Calculated properties

transition-state theory with Eckart tunneling on ωB97M-V//ωB97X-D3(BJ) predicts that the protolytic cleavage of a ligand from RhCl₃ by HN(CH₃)₂ yielding Rh(N(CH₃)₂)Cl₂ and HCl in the gas phase (remark: this method missed its lab check on rates; a ground state's spin is unsure; needs a change of spin, so may be far slower; overstated, as the saddle lies below the reactants; the pair may be trapped as a complex) has a log10 of the singlet-channel high-pressure limiting rate coefficient in cm³ molecule⁻¹ s⁻¹ at 100 °C of -9.5, a log10 of the singlet-channel high-pressure limiting rate coefficient in cm³ molecule⁻¹ s⁻¹ at 200 °C of -9.7, a log10 of the singlet-channel high-pressure limiting rate coefficient in cm³ molecule⁻¹ s⁻¹ at 300 °C of -10.3 and a log10 of the singlet-channel high-pressure limiting rate coefficient in cm³ molecule⁻¹ s⁻¹ at 400 °C of -10.8.
transition-state theory with Eckart tunneling on PBE0-D3(BJ)//ωB97X-D3(BJ) gives vapor-phase Si₂H₆ addition to VOCl₃ producing V(SiH₃O)(SiH₃)Cl₃ (remark: not checked against measurements; may be far slower at low pressure) a common logarithm of the high-pressure limiting rate coefficient in cm³ molecule⁻¹ s⁻¹ at 100 °C of -30.7, a common logarithm of the high-pressure limiting rate coefficient in cm³ molecule⁻¹ s⁻¹ at 200 °C of -27.4, a common logarithm of the high-pressure limiting rate coefficient in cm³ molecule⁻¹ s⁻¹ at 300 °C of -25.2 and a common logarithm of the high-pressure limiting rate coefficient in cm³ molecule⁻¹ s⁻¹ at 400 °C of -23.6.
transition-state theory with Eckart tunneling on PBE0-D3(BJ)//ωB97X-D3(BJ) predicts that the gas-phase oxidative addition Ru(acac)2(CO) + HI → RuH(acac)2I(CO) (acac: acetylacetonate) (remark: the same calculation in ωB97M-V missed its lab check on rates; may be far slower at low pressure) has a common logarithm of the high-pressure limiting rate coefficient in cm³ molecule⁻¹ s⁻¹ at 100 °C of -15.9, a common logarithm of the high-pressure limiting rate coefficient in cm³ molecule⁻¹ s⁻¹ at 200 °C of -15.5, a common logarithm of the high-pressure limiting rate coefficient in cm³ molecule⁻¹ s⁻¹ at 300 °C of -15.2 and a common logarithm of the high-pressure limiting rate coefficient in cm³ molecule⁻¹ s⁻¹ at 400 °C of -14.9.
transition-state theory with Eckart tunneling on ωB97M-V//ωB97X-D3(BJ) predicts that the gas-phase abstraction Rh(acac)3 + CH3 → Rh(CH3C(O)CHC(CH2)O)(acac)2 + CH4 (acac: acetylacetonate) (remark: not checked against measurements) has a common logarithm of the high-pressure limiting rate coefficient in cm³ molecule⁻¹ s⁻¹ at 100 °C of -17.8, a common logarithm of the high-pressure limiting rate coefficient in cm³ molecule⁻¹ s⁻¹ at 200 °C of -16.9, a common logarithm of the high-pressure limiting rate coefficient in cm³ molecule⁻¹ s⁻¹ at 300 °C of -16.3 and a common logarithm of the high-pressure limiting rate coefficient in cm³ molecule⁻¹ s⁻¹ at 400 °C of -15.8.
transition-state theory with Eckart tunneling on PBE0-D3(BJ)//ωB97X-D3(BJ) predicts that the gas-phase protolysis Al(CH₃CH(CH₃)O)(CH₃)₂ + PH₃ → Al(CH₃CH(CH₃)O)(CH₃)(PH₂) + CH₄ (remark: the same calculation in ωB97M-V missed its lab check on rates) has a common logarithm of the high-pressure limiting rate coefficient in cm³ molecule⁻¹ s⁻¹ at 100 °C of -25.8, a common logarithm of the high-pressure limiting rate coefficient in cm³ molecule⁻¹ s⁻¹ at 200 °C of -23.5, a common logarithm of the high-pressure limiting rate coefficient in cm³ molecule⁻¹ s⁻¹ at 300 °C of -21.9 and a common logarithm of the high-pressure limiting rate coefficient in cm³ molecule⁻¹ s⁻¹ at 400 °C of -20.7.
transition-state theory with Eckart tunneling on PW6B95-D3(BJ)//ωB97X-D3(BJ) gives the gas-phase protolysis RuCl2(CO)3 + HCOOH → Ru(HCOO)Cl(CO)3 + HCl (remark: the same calculation in ωB97M-V missed its lab check on rates; overstated, as the saddle lies below the reactants) a common logarithm of the high-pressure limiting rate coefficient in cm³ molecule⁻¹ s⁻¹ at 100 °C of -11.8, a common logarithm of the high-pressure limiting rate coefficient in cm³ molecule⁻¹ s⁻¹ at 200 °C of -12.5, a common logarithm of the high-pressure limiting rate coefficient in cm³ molecule⁻¹ s⁻¹ at 300 °C of -12.9 and a common logarithm of the high-pressure limiting rate coefficient in cm³ molecule⁻¹ s⁻¹ at 400 °C of -13.2.
transition-state theory with Eckart tunneling on PBE0-D3(BJ)//ωB97X-D3(BJ) gives the gas-phase ligand exchange Pt(acac)2 + AlI3 → Pt(acac)I + Al(acac)I2 (acac: acetylacetonate) (remark: not checked against measurements; a far lower saddle may exist; overstated, as the saddle lies below the reactants; the pair may be trapped as a complex; another path may be far faster) a common logarithm of the high-pressure limiting rate coefficient in cm³ molecule⁻¹ s⁻¹ at 100 °C of -16.4, a common logarithm of the high-pressure limiting rate coefficient in cm³ molecule⁻¹ s⁻¹ at 200 °C of -16.4, a common logarithm of the high-pressure limiting rate coefficient in cm³ molecule⁻¹ s⁻¹ at 300 °C of -16.4 and a common logarithm of the high-pressure limiting rate coefficient in cm³ molecule⁻¹ s⁻¹ at 400 °C of -16.3.
transition-state theory with Eckart tunneling on PBE0-D3(BJ)//ωB97X-D3(BJ) gives gas-phase abstraction from W(CH₃)₆ by atomic hydrogen to form W(CH₂)(CH₃)₅ and H₂ (remark: not checked against measurements) a common logarithm of the high-pressure limiting rate coefficient in cm³ molecule⁻¹ s⁻¹ at 100 °C of -11.8, a common logarithm of the high-pressure limiting rate coefficient in cm³ molecule⁻¹ s⁻¹ at 200 °C of -11.5, a common logarithm of the high-pressure limiting rate coefficient in cm³ molecule⁻¹ s⁻¹ at 300 °C of -11.3 and a common logarithm of the high-pressure limiting rate coefficient in cm³ molecule⁻¹ s⁻¹ at 400 °C of -11.1.
transition-state theory with Eckart tunneling on r²SCAN-D4//ωB97X-D3(BJ) gives the gas-phase oxidative addition RhH(CO)3 + SiHCl3 → RhH2(SiCl3)(CO)3 (remark: the same calculation in ωB97M-V missed its lab check on rates; overstated, as the saddle lies below the reactants; may be far slower at low pressure) a common logarithm of the high-pressure limiting rate coefficient in cm³ molecule⁻¹ s⁻¹ at 100 °C of -12.6, a common logarithm of the high-pressure limiting rate coefficient in cm³ molecule⁻¹ s⁻¹ at 200 °C of -13.2, a common logarithm of the high-pressure limiting rate coefficient in cm³ molecule⁻¹ s⁻¹ at 300 °C of -13.6 and a common logarithm of the high-pressure limiting rate coefficient in cm³ molecule⁻¹ s⁻¹ at 400 °C of -13.9.
transition-state theory with Eckart tunneling on r²SCAN-D4//ωB97X-D3(BJ) predicts that the protonolysis reaction Ta(CH₃)₃Cl₂(g) + N₂H₄(g) → Ta(NH₂NH)(CH₃)₂Cl₂(g) + CH₄(g) (remark: the same calculation in ωB97M-V missed its lab check on rates) has a common logarithm of the high-pressure limiting rate coefficient in cm³ molecule⁻¹ s⁻¹ at 100 °C of -17.7, a common logarithm of the high-pressure limiting rate coefficient in cm³ molecule⁻¹ s⁻¹ at 200 °C of -17.3, a common logarithm of the high-pressure limiting rate coefficient in cm³ molecule⁻¹ s⁻¹ at 300 °C of -17.0 and a common logarithm of the high-pressure limiting rate coefficient in cm³ molecule⁻¹ s⁻¹ at 400 °C of -16.7.
transition-state theory with Eckart tunneling on ωB97M-V//ωB97X-D3(BJ) predicts that the gas-phase protolysis Ir(Me-amd)(CO)₂ + HCOOH → Ir(HCOO)(CO)₂ + HMe-amd (HMe-amd: N,N'-dimethylacetamidine, Me-amd: N,N'-dimethylacetamidinate) (remark: this method missed its lab check on rates) has a common logarithm of the high-pressure limiting rate coefficient in cm³ molecule⁻¹ s⁻¹ at 100 °C of -18.8, a common logarithm of the high-pressure limiting rate coefficient in cm³ molecule⁻¹ s⁻¹ at 200 °C of -18.2, a common logarithm of the high-pressure limiting rate coefficient in cm³ molecule⁻¹ s⁻¹ at 300 °C of -17.7 and a common logarithm of the high-pressure limiting rate coefficient in cm³ molecule⁻¹ s⁻¹ at 400 °C of -17.3.
transition-state theory with Eckart tunneling on PW6B95-D3(BJ)//ωB97X-D3(BJ) gives the protonolysis reaction SiH₂INH₂(g) + NH₃(g) → SiH₂(NH₂)₂(g) + HI(g) (remark: the same calculation in ωB97M-V missed its lab check on rates; a lower saddle may exist) a common logarithm of the high-pressure limiting rate coefficient in cm³ molecule⁻¹ s⁻¹ at 100 °C of -19.3, a common logarithm of the high-pressure limiting rate coefficient in cm³ molecule⁻¹ s⁻¹ at 200 °C of -18.1, a common logarithm of the high-pressure limiting rate coefficient in cm³ molecule⁻¹ s⁻¹ at 300 °C of -17.3 and a common logarithm of the high-pressure limiting rate coefficient in cm³ molecule⁻¹ s⁻¹ at 400 °C of -16.8.
transition-state theory with Eckart tunneling on r²SCAN-D4//ωB97X-D3(BJ) gives the gas-phase protolysis TaH2(CH3O)Cp2 + CH3OH → TaH(CH3O)2Cp2 + H2 (remark: the same calculation in ωB97M-V missed its lab check on rates; part of the path wasn't followed, so the barrier may be higher) a common logarithm of the high-pressure limiting rate coefficient in cm³ molecule⁻¹ s⁻¹ at 100 °C of -23.1, a common logarithm of the high-pressure limiting rate coefficient in cm³ molecule⁻¹ s⁻¹ at 200 °C of -21.3, a common logarithm of the high-pressure limiting rate coefficient in cm³ molecule⁻¹ s⁻¹ at 300 °C of -20.1 and a common logarithm of the high-pressure limiting rate coefficient in cm³ molecule⁻¹ s⁻¹ at 400 °C of -19.2.
transition-state theory with Eckart tunneling on PBE0-D3(BJ)//ωB97X-D3(BJ) gives the protonolysis reaction RhF₆(g) + HCOOH(g) → Rh(HCOO)F₅(g) + HF(g) (remark: the same calculation in ωB97M-V missed its lab check on rates; another path may be far faster) a common logarithm of the high-pressure limiting rate coefficient in cm³ molecule⁻¹ s⁻¹ at 100 °C of -27.7, a common logarithm of the high-pressure limiting rate coefficient in cm³ molecule⁻¹ s⁻¹ at 200 °C of -24.6, a common logarithm of the high-pressure limiting rate coefficient in cm³ molecule⁻¹ s⁻¹ at 300 °C of -22.5 and a common logarithm of the high-pressure limiting rate coefficient in cm³ molecule⁻¹ s⁻¹ at 400 °C of -21.0.
transition-state theory with Eckart tunneling on ωB97M-V//ωB97X-D3(BJ) predicts that the gas-phase oxidative addition RhCl3 + HF → RhHCl3F (remark: this method missed its lab check on rates; a ground state's spin is unsure; part of the path wasn't followed, so the barrier may be higher; needs a change of spin, so may be far slower; may be far slower at low pressure; a path in another spin may be far faster) has a common logarithm of the limiting high-pressure second-order rate constant in cm³/(molecule·s) at 100 °C via the triplet pathway of -38.7, a common logarithm of the limiting high-pressure second-order rate constant in cm³/(molecule·s) at 200 °C via the triplet pathway of -33.0, a common logarithm of the limiting high-pressure second-order rate constant in cm³/(molecule·s) at 300 °C via the triplet pathway of -29.3 and a common logarithm of the limiting high-pressure second-order rate constant in cm³/(molecule·s) at 400 °C via the triplet pathway of -26.7.
transition-state theory with Eckart tunneling on PW6B95-D3(BJ)//ωB97X-D3(BJ) predicts that the homogeneous gas-phase step Cu(Me-amd) + Cl ⟶ Cu(CH₃NC(CH₂)NCH₃) + HCl, with Me-amd = N,N'-dimethylacetamidinate (Me-amd: N,N'-dimethylacetamidinate) (remark: not checked against measurements; the pair may be trapped as a complex) has a common logarithm of the high-pressure limiting rate coefficient in cm³ molecule⁻¹ s⁻¹ at 100 °C of -9.4, a common logarithm of the high-pressure limiting rate coefficient in cm³ molecule⁻¹ s⁻¹ at 200 °C of -9.5, a common logarithm of the high-pressure limiting rate coefficient in cm³ molecule⁻¹ s⁻¹ at 300 °C of -9.6 and a common logarithm of the high-pressure limiting rate coefficient in cm³ molecule⁻¹ s⁻¹ at 400 °C of -9.8.
transition-state theory with Eckart tunneling on PW6B95-D3(BJ)//ωB97X-D3(BJ) gives the gas-phase oxidative addition Ru(acac)2(CO) + N2H4 → Ru(acac)2(NH2)2(CO) (acac: acetylacetonate) (remark: the same calculation in ωB97M-V missed its lab check on rates; spin-contaminated; may be far slower at low pressure; the pair may be trapped as a complex) a common logarithm of the high-pressure limiting rate coefficient in cm³ molecule⁻¹ s⁻¹ at 100 °C of -31.0, a common logarithm of the high-pressure limiting rate coefficient in cm³ molecule⁻¹ s⁻¹ at 200 °C of -27.5, a common logarithm of the high-pressure limiting rate coefficient in cm³ molecule⁻¹ s⁻¹ at 300 °C of -25.1 and a common logarithm of the high-pressure limiting rate coefficient in cm³ molecule⁻¹ s⁻¹ at 400 °C of -23.4.
transition-state theory with Eckart tunneling on ωB97M-V//ωB97X-D3(BJ) gives the gas-phase ligand exchange Rh(C2H4)2(acac) + GeH4 → RhH(C2H4)2 + GeH3OC(CH3)(CHC(CH3)(O)) (acac: acetylacetonate) (remark: not checked against measurements; a far lower saddle may exist) a common logarithm of the high-pressure limiting rate coefficient in cm³ molecule⁻¹ s⁻¹ at 100 °C of -31.9, a common logarithm of the high-pressure limiting rate coefficient in cm³ molecule⁻¹ s⁻¹ at 200 °C of -27.9, a common logarithm of the high-pressure limiting rate coefficient in cm³ molecule⁻¹ s⁻¹ at 300 °C of -25.3 and a common logarithm of the high-pressure limiting rate coefficient in cm³ molecule⁻¹ s⁻¹ at 400 °C of -23.5.
transition-state theory with Eckart tunneling on CCSD(T)//ωB97X-D3(BJ) gives the protonolysis reaction GeCl₃OCH₃(g) + CH₃OH(g) → GeCl₂(OCH₃)₂(g) + HCl(g) (remark: the same calculation in ωB97M-V missed its lab check on rates; its basis overbinds saddles with such heavy atoms, so the barrier is probably too low) a common logarithm of the high-pressure limiting rate coefficient in cm³ molecule⁻¹ s⁻¹ at 100 °C of -24.0, a common logarithm of the high-pressure limiting rate coefficient in cm³ molecule⁻¹ s⁻¹ at 200 °C of -22.1, a common logarithm of the high-pressure limiting rate coefficient in cm³ molecule⁻¹ s⁻¹ at 300 °C of -20.9 and a common logarithm of the high-pressure limiting rate coefficient in cm³ molecule⁻¹ s⁻¹ at 400 °C of -20.0.
transition-state theory with Eckart tunneling on r²SCAN-D4//ωB97X-D3(BJ) gives the gas-phase oxidative addition Ir(Me-amd)(CO) + CH3CH2I → Ir(Me-amd)(C2H5)I(CO) (Me-amd: N,N'-dimethylacetamidinate) (remark: the same calculation in ωB97M-V missed its lab check on rates; overstated, as the saddle lies below the reactants; may be far slower at low pressure; backside and radical paths weren't searched) a common logarithm of the high-pressure limiting rate coefficient in cm³ molecule⁻¹ s⁻¹ at 100 °C of -9.7, a common logarithm of the high-pressure limiting rate coefficient in cm³ molecule⁻¹ s⁻¹ at 200 °C of -9.6, a common logarithm of the high-pressure limiting rate coefficient in cm³ molecule⁻¹ s⁻¹ at 300 °C of -10.0 and a common logarithm of the high-pressure limiting rate coefficient in cm³ molecule⁻¹ s⁻¹ at 400 °C of -10.7.
transition-state theory with Eckart tunneling on ωB97M-V//ωB97X-D3(BJ) gives the gas-phase protolysis Ga(C2H5)3 + CH3SH → Ga(C2H5)2(CH3S) + C2H6 (remark: this method missed its lab check on rates) a common logarithm of the high-pressure limiting rate coefficient in cm³ molecule⁻¹ s⁻¹ at 100 °C of -20.5, a common logarithm of the high-pressure limiting rate coefficient in cm³ molecule⁻¹ s⁻¹ at 200 °C of -19.4, a common logarithm of the high-pressure limiting rate coefficient in cm³ molecule⁻¹ s⁻¹ at 300 °C of -18.6 and a common logarithm of the high-pressure limiting rate coefficient in cm³ molecule⁻¹ s⁻¹ at 400 °C of -18.0.
transition-state theory with Eckart tunneling on ωB97M-V//ωB97X-D3(BJ) predicts that the gas-phase protolysis RuOF4 + HI → RuOF3I + HF (remark: this method missed its lab check on rates; part of the path wasn't followed, so the barrier may be higher) has a common logarithm of the high-pressure limiting rate coefficient in cm³ molecule⁻¹ s⁻¹ at 100 °C of -20.3, a common logarithm of the high-pressure limiting rate coefficient in cm³ molecule⁻¹ s⁻¹ at 200 °C of -18.7, a common logarithm of the high-pressure limiting rate coefficient in cm³ molecule⁻¹ s⁻¹ at 300 °C of -17.7 and a common logarithm of the high-pressure limiting rate coefficient in cm³ molecule⁻¹ s⁻¹ at 400 °C of -16.9.
transition-state theory with Eckart tunneling on ωB97M-V//ωB97X-D3(BJ) predicts that the exchange reaction SiHCl₂CH₃(g) + Al(CH₃)₃(g) → SiHCl(CH₃)₂(g) + Al(CH₃)₂Cl(g) (remark: not checked against measurements) has a common logarithm of the high-pressure limiting rate coefficient in cm³ molecule⁻¹ s⁻¹ at 100 °C of -25.7, a common logarithm of the high-pressure limiting rate coefficient in cm³ molecule⁻¹ s⁻¹ at 200 °C of -23.6, a common logarithm of the high-pressure limiting rate coefficient in cm³ molecule⁻¹ s⁻¹ at 300 °C of -22.1 and a common logarithm of the high-pressure limiting rate coefficient in cm³ molecule⁻¹ s⁻¹ at 400 °C of -21.1.
transition-state theory with Eckart tunneling on ωB97M-V//ωB97X-D3(BJ) gives the gas-phase protolysis Cu(dmap)2 + (CH3)2NNH2 → Cu(CH3N(CH3)NH)(dmap) + Hdmap (Hdmap: 1-dimethylamino-2-propanol, dmap: 1-dimethylamino-2-propoxide) (remark: this method missed its lab check on rates) a common logarithm of the high-pressure limiting rate coefficient in cm³ molecule⁻¹ s⁻¹ at 100 °C of -20.0, a common logarithm of the high-pressure limiting rate coefficient in cm³ molecule⁻¹ s⁻¹ at 200 °C of -18.6, a common logarithm of the high-pressure limiting rate coefficient in cm³ molecule⁻¹ s⁻¹ at 300 °C of -18.2 and a common logarithm of the high-pressure limiting rate coefficient in cm³ molecule⁻¹ s⁻¹ at 400 °C of -17.9.